First-principles data

La(HPO4)(H2O)7⁺ (aq), square antiprismatic, singlet, ligand bound by 1 phosphoryl O, protonated at phosphoryl O; ligand, in any protonation state: phosphate by B3LYP-D4/C-PCM with 12 explicit outer waters -> average distance from lanthanum to the bound phosphoryl oxygen 2.479 Å, mean La–O(water) bond distance 2.655 Å, number of hydrogen bonds donated to outer-sphere water molecules 11, number of HOH···solute hydrogen bonds from the outer waters 8